Calculated properties

formula & case & method & remark & electronic energy of the quintet relative to the triplet [eV] \\
\hline
gaseous TaI2⁻ & triplet, anion of: tantalum diiodide & PBE0-D3(BJ)//ωB97X-D3(BJ) & a ground state's spin is unsure & -0.08 \\
gaseous OsH⁻ & triplet, anion of: osmium monohydride & r2SCAN-D4//ωB97X-D3(BJ) & a ground state's spin is unsure & 0.14 \\
gaseous WMe3⁻ & triplet, anion of: trimethyltungsten & r2SCAN-D4//ωB97X-D3(BJ) & - & 0.38 \\
gaseous MoCpMe2⁻ & triplet, anion of: (cyclopentadienyl)dimethylmolybdenum & r2SCAN-D4//ωB97X-D3(BJ) & a ground state's spin is unsure & -0.01 \\
gaseous WCpH & name: (cyclopentadienyl)hydridotungsten & B2GP-PLYP-D3(BJ)//ωB97X-D3(BJ) & - & 0.43 \\
gaseous Mo(CO)(PH3) & name: carbonyl(phosphine)molybdenum & ωB97M-V//ωB97X-D3(BJ) & a ground state's spin is unsure; the neutral has a lower form & 0.09 \\
gaseous OsI3⁺ & triplet, cation of: osmium triiodide & B2GP-PLYP-D3(BJ)//ωB97X-D3(BJ) & - & 0.37 \\
gaseous MoOCl⁻ & triplet, anion of: chlorooxomolybdenum & ωB97M-V//ωB97X-D3(BJ) & a ground state's spin is unsure & 0.14 \\
gaseous Co(O2CH)2⁺ & triplet, cation of: bis(formato)cobalt & r2SCAN-D4//ωB97X-D3(BJ) & - & 0.58 \\
gaseous Cr(acac)3⁺ & triplet, cation of: tris(acetylacetonato)chromium & ωB97M-V//ωB97X-D3(BJ) & a ground state's spin is unsure; spin-contaminated & 0.08 \\
gaseous MoCp(NH2) & name: amido(cyclopentadienyl)molybdenum & r2SCAN-D4//ωB97X-D3(BJ) & - & 0.18 \\
gaseous RhF(OH)⁺ & triplet, cation of: fluoro(hydroxo)rhodium & r2SCAN-D4//ωB97X-D3(BJ) & - & 0.04 \\
gaseous RhOCl & name: chlorooxorhodium & PBE0-D3(BJ)//ωB97X-D3(BJ) & - & 0.39 \\
gaseous MoCp⁺ & triplet, cation of: (cyclopentadienyl)molybdenum & B2GP-PLYP-D3(BJ)//ωB97X-D3(BJ) & - & 0.29 \\
gaseous Ta(NEt2) & name: (diethylamido)tantalum & ωB97M-V//ωB97X-D3(BJ) & - & 0.55 \\
gaseous Co(acac)2⁻ & triplet, anion of: bis(acetylacetonato)cobalt & PBE0-D3(BJ)//ωB97X-D3(BJ) & a ground state's spin is unsure & 0.08 \\
gaseous Mo(iPrCp)⁺ & triplet, rearranged, cation of: (isopropylcyclopentadienyl)molybdenum & B2GP-PLYP-D3(BJ)//ωB97X-D3(BJ) & - & 0.34 \\
gaseous Co(OAc)2⁺ & triplet, cation of: bis(acetato)cobalt & r2SCAN-D4//ωB97X-D3(BJ) & - & 0.63 \\
gaseous MoCl(CO)2⁺ & triplet, cation of: dicarbonylchloromolybdenum & PBE0-D3(BJ)//ωB97X-D3(BJ) & a ground state's spin is unsure & 0.24 \\
gaseous RuMeCl2⁺ & triplet, cation of: dichloro(methyl)ruthenium & B2GP-PLYP-D3(BJ)//ωB97X-D3(BJ) & a ground state's spin is unsure & 0.07 \\
gaseous WF3⁻ & triplet, anion of: tungsten trifluoride & B2GP-PLYP-D3(BJ)//ωB97X-D3(BJ) & - & 0.51 \\
gaseous OsBr3⁺ & triplet, cation of: osmium tribromide & ωB97M-V//ωB97X-D3(BJ) & - & 0.39 \\
gaseous MoCp(CO)⁺ & triplet, cation of: carbonyl(cyclopentadienyl)molybdenum & r2SCAN-D4//ωB97X-D3(BJ) & - & 0.38 \\
gaseous MoMe(CO)2⁺ & triplet, cation of: dicarbonyl(methyl)molybdenum & PBE0-D3(BJ)//ωB97X-D3(BJ) & - & 0.39 \\
gaseous WH2Cl⁺ & triplet, cation of: chlorodihydridotungsten & ωB97M-V//ωB97X-D3(BJ) & - & 0.31 \\
gaseous PdOBr⁺ & triplet, cation of: bromooxopalladium & B2GP-PLYP-D3(BJ)//ωB97X-D3(BJ) & a ground state's spin is unsure & 0.10 \\
gaseous Mn(CO)3⁻ & triplet, anion of: tricarbonylmanganese & B2GP-PLYP-D3(BJ)//ωB97X-D3(BJ) & a ground state's spin is unsure & 0.36 \\
gaseous WF(NH2) & name: amidofluorotungsten & B2GP-PLYP-D3(BJ)//ωB97X-D3(BJ) & a ground state's spin is unsure & 0.04 \\
gaseous Nb(NEt2)2⁻ & triplet, anion of: bis(diethylamido)niobium & r2SCAN-D4//ωB97X-D3(BJ) & - & 0.09 \\
gaseous Mo(CO)(CNMe) & name: carbonyl(methyl isocyanide)molybdenum & PBE0-D3(BJ)//ωB97X-D3(BJ) & a ground state's spin is unsure & 0.18 \\
gaseous RhOBr & name: bromooxorhodium & B2GP-PLYP-D3(BJ)//ωB97X-D3(BJ) & - & 0.80 \\